First-principles data

1. monoclinic K2CdSiS4 (space group C2): SG4 hole mass (harmonic mean over directions) 2.407 m_e
2. rhombohedral Co3IrSb4Te4 (space group R3): vdW-DF3-opt1 (remark: doubtful: the gap is so narrow that the bands may be inverted) hole mass (harmonic mean over directions) 0.302 m_e
3. rhombohedral In4Al4PAs7 (space group R3m): r2SCAN hole mass (harmonic mean over directions) 0.231 m_e
4. orthorhombic Ga3BP3As (space group Amm2): r2SCAN hole mass (harmonic mean over directions) 0.213 m_e
5. monoclinic Ca2Zn2SeS3 (space group C2): PBEsol hole mass (harmonic mean over directions) 0.609 m_e
6. In3AlSb2As2 (space group C2): r²SCAN+SOC hole mass (harmonic mean over directions) 0.064 m_e
7. monoclinic YClBr2 (space group C2/m): rVV10 hole mass (harmonic mean over directions) 1.364 m_e, shear modulus (Hill average) 5.97 GPa, Young's modulus (Hill average) 15.43 GPa, Poisson's ratio (Hill average) 0.293
8. orthorhombic MgZn3STe2Se (space group Pmm2): PBEsol hole mass (harmonic mean over directions) 0.274 m_e, shear modulus (Hill average) 21.94 GPa, Young's modulus (Hill average) 57.93 GPa, highest zone-centre vibration of the computed cell 292.5 cm⁻¹, energy of mixing from MgZn3SSe3 and MgZn3STe3 in the Pmm2 structure 6.794 meV/atom, Poisson's ratio (Hill average) 0.320
9. Cs2SeF2Cl4 (space group I4/mmm): PBEsol hole mass (harmonic mean over directions) 1.823 m_e
10. GaAl4PN4 (space group P1): PBEsol (remark: doubtful) hole mass (harmonic mean over directions) 1.248 m_e
11. monoclinic lanthanum disilicate (space group C2/m): r2SCAN (remark: doubtful) hole mass (harmonic mean over directions) 2.315 m_e
12. cubic Pb6SiO8 (space group F-43m): r2SCAN hole mass (harmonic mean over directions) 2.200 m_e, median energy of the optical transitions 5.845 eV
13. trigonal Cd3Zn3S2Se4 (space group P3m1): r²SCAN+D3(BJ)-ATM hole mass (harmonic mean over directions) 0.373 m_e
14. rhombohedral SrCaBiSbO6 (space group R3): LDA (remark: doubtful) hole mass (harmonic mean over directions) 1.458 m_e
15. orthorhombic Li3Ti3Ir3Sn2Si (space group Imm2): mBEEF (remark: doubtful) hole mass (harmonic mean over directions) 0.799 m_e
16. SbPO2F6 (space group P-1): PBEsol+D3(BJ) (remark: doubtful) hole mass (harmonic mean over directions) 8.885 m_e